First-principles data

When Sn substituting for P in KZnP [P63/mmc] (1 in 8) is calculated with r2SCAN+rVV10 (remark: doubtful: the moment doesn't fit the electron count, so bands are partly filled on this k-mesh), the net spin moment of the cell is 0.556 μB and the largest spin moment on one atom is 0.098 μB.
We ran PBEsol on a Ni-for-Sn substitution in L12 Pt3Sn (1/8 substitution) (remark: doubtful) and found that its net spin moment of the cell is 1.815 μB.
We ran r2SCAN on an In-for-W substitution in a sheet of WMoSSe3 (1/6 substitution) (remark: doubtful) and found that its net spin moment of the cell is 3 μB.
We ran GAM on a neutral missing As atom (site 4 of 7) in InGa5AlAs7 [R3m] (supercell size: 42 atoms) (remark: doubtful) and found that its net spin moment of the cell is 0.104 μB and its largest spin moment on one atom is 0.015 μB.
When As substituting for C (site 2 of 2) in Y2C3N6 [C2/m] (1 in 9) is calculated with PBEsol, the net spin moment of the cell is 1 μB and the largest spin moment on one atom is 0.239 μB.
When Bi substituting for Ca in CaMnC2O6 [R-3] (1 in 4) is calculated with LAK, the net spin moment of the cell is 21 μB and the largest spin moment on one atom is 4.573 μB.
We ran r2SCAN on a neutral missing Br atom (site 1 of 2) in Cs2ReFBr5 [I4mm] (supercell size: 36 atoms) (remark: not the ground state) and found that its net spin moment of the cell is 13 μB and its largest spin moment on one atom is 2.261 μB.
We ran r2SCAN on a neutral Cu interstitial in K4CdBr6 [R-3c] (44-atom cell) and found that its net spin moment of the cell is 1 μB and its largest spin moment on one atom is 0.406 μB.
We ran LDA on P substituting for Se (site 1 of 3) in TiSn4S7Se3 [P3m1] (16.7% P) (remark: doubtful) and found that its net spin moment of the cell is 0.049 μB and its largest spin moment on one atom is 0.016 μB.
When a neutral H vacancy (6-fold site) in Rb3PtH5 [P4/mbm] (36-atom cell) is calculated with r2SCAN+D3(BJ)-ATM, the net spin moment of the cell is 1 μB and the largest spin moment on one atom is 0.021 μB.
When a Bi-for-Sn substitution in BaHgSnS4 [Ama2] (1/4 substitution) is calculated with r2SCAN+D3(BJ), the net spin moment of the cell is 1 μB and the largest spin moment on one atom is 0.259 μB.
When Re substituting for Ge in MgLa2GeO6 [R-3] (1 in 4) is calculated with r2SCAN, the net spin moment of the cell is 3 μB.
We ran r2SCAN+rVV10 on a Pd-for-Zn substitution in kesterite-type Cu2ZnGeS4 (1/5 substitution) and found that its net spin moment of the cell is 1.936 μB and its largest spin moment on one atom is 0.606 μB.
We ran TASK on a Bi-for-Sn substitution in La2SnO5 [Pbam] (1/4 substitution) and found that its net spin moment of the cell is 1 μB and its largest spin moment on one atom is 0.158 μB.
We ran PBEsol+D3(BJ) on Au substituting for Zn (3-fold site) in CdZnSiO4 [Cm] (1 in 4) and found that its net spin moment of the cell is 0.931 μB and its largest spin moment on one atom is 0.382 μB.
We ran r2SCAN+rVV10 on S substituting for Se in MnHgC4N4Se4 [P1] (1 in 8) and found that its net spin moment of the cell is 10 μB and its largest spin moment on one atom is 4.112 μB.
When a Pt-for-Zn substitution in zinc-blende ZnSe (1/16 substitution) is calculated with HSE06, the net spin moment of the cell is 2 μB and the largest spin moment on one atom is 0.955 μB.
When a Br-for-O substitution (site 3 of 3) in Ba2WO3F4 [Cc] (1/12 substitution) is calculated with r2SCAN+D3(BJ), the net spin moment of the cell is 1 μB and the largest spin moment on one atom is 0.327 μB.
When a neutral missing S atom (next to 1 Re and 2 W) in W3ReS4Se4 [Pmm2] (supercell size: 24 atoms) is calculated with HSE06, the net spin moment of the cell is 0.000 μB and the largest spin moment on one atom is 0.000 μB.
When a Sn-for-Ga substitution in CuGaBr4 [I-4] (dopant: Sn, 20%) is calculated with PBEsol, the net spin moment of the cell is 1 μB and the largest spin moment on one atom is 0.142 μB.
When a neutral Na antisite on the Hg site in NaHgF3 [R3c] (supercell size: 40 atoms) is calculated with LDA, the net spin moment of the cell is 0.999 μB and the largest spin moment on one atom is 0.063 μB.
We ran WC on Sn substituting for Ga in NaGaGeO4 [I-4] (1 in 5) (remark: doubtful: the moment doesn't fit the electron count, so bands are partly filled on this k-mesh) and found that its net spin moment of the cell is 0.842 μB and its largest spin moment on one atom is 0.146 μB.
When a Zn-for-Nb substitution in fergusonite YNbO4 [C2/c] (1/4 substitution) is calculated with PBEsol+U, the net spin moment of the cell is 3 μB and the largest spin moment on one atom is 0.672 μB.
We ran PBEsol on a Mg-for-Tl substitution in TlCl [Fm-3m] (1/16 substitution) (remark: doubtful) and found that its net spin moment of the cell is 0.300 μB and its largest spin moment on one atom is 0.010 μB.
When Ir substituting for Sr (4-fold site) in SrHfO3 [Cmcm] (1 in 8) is calculated with PBEsol, the net spin moment of the cell is 3 μB.
When a Bi-for-Sn substitution in Cs2Au2SnS4 [C2/c] (1/4 substitution) is calculated with LDA (remark: doubtful: the moment doesn't fit the electron count, so bands are partly filled on this k-mesh), the net spin moment of the cell is 0.887 μB and the largest spin moment on one atom is 0.101 μB.
When a Fe-for-Si substitution (site 2 of 4) in Sn4Si4C5Ge3 [P1] (1/8 substitution) is calculated with v2-sregTM (remark: doubtful), the net spin moment of the cell is 1.98 μB.
We ran LDA on V substituting for Ge in CaMnGe2O7 [C2] (1 in 6) and found that its net spin moment of the cell is 10 μB and its largest spin moment on one atom is 3.540 μB.
When Y substituting for Ag in AgBC4N4 [P-43m] (1 in 4) is calculated with BEEF-vdW, the net spin moment of the cell is 1.999 μB and the largest spin moment on one atom is 0.562 μB.
We ran r2SCAN on a Mo-for-As substitution in NaNiAsO4 [R-3] (1/6 substitution) and found that its net spin moment of the cell is 11 μB and its largest spin moment on one atom is 1.679 μB.
We ran HSE12s on a N-for-O substitution (3-fold site) in Mn5O8 [R-3m] (1/16 substitution) and found that its net spin moment of the cell is 37 μB and its largest spin moment on one atom is 4.301 μB.
We ran TASK on a P-for-O substitution in Cs2RbOCl [Cmcm] (1/6 substitution) and found that its net spin moment of the cell is 0.992 μB and its largest spin moment on one atom is 0.361 μB.